r2SCAN predicts that PtMgLa$_{3}$ (C2/m) has a plasma frequency of 2.41 eV, a rms Fermi velocity of 2.73 ×10⁵ m/s, a resistivity times mean free path of 25.5 ×10⁻¹⁶ Ω m², a lowest plasma frequency of 2.29 eV, a highest plasma frequency of 2.50 eV and a resistivity times mean free path along best axis of 24.2 ×10⁻¹⁶ Ω m².
HSE06 gives ReNa$_{2}$O$_{3}$ (P6$_{3}$/mcm) a calculated least direct gap of 2.96 eV, a calculated band gap with spin-orbit coupling of 2.89 eV and a calculated least direct gap with spin-orbit coupling of 2.90 eV.